DFT results

formula	symmetry	system	functional	remark	result
diamond cubic Si	Fd-3m, no. 227	point defect H$_\text{Si}$	r2SCAN with HSE06 band edges	not converged with the cell's size; such peaks were too low in GaN; this method missed its lab check on levels	luminescence peak if a centre of charge +1 captures an electron radiatively 0.64 eV
HfO$_4$Zr	Cmmm, no. 65	point defect P$_\text{i}$	r2SCAN with HSE06 band edges	a lower state may be missing; a charge may not be stable; such peaks were too low in GaN	E$_{em}$ (radiative h⁺ capture, initial charge -4) 3.94 eV
zincblende AsGa	F-43m, no. 216	point defect Al$_\text{i}$	r2SCAN with HSE06 band edges	a lower state may be missing; an unsure finite-size correction; such peaks were too low in GaN	luminescence peak if a centre of charge +3 captures an electron radiatively 0.89 eV
4H-CSi	-	point defect Ba$_\text{C}$, site 2b, first coordination shell 4 × Si, average site–Si distance 1.88 Å	r2SCAN with HSE06 band edges	a charge may not be stable; such peaks were too low in GaN	E$_{em}$ (radiative h⁺ capture, initial charge +1) 1.72 eV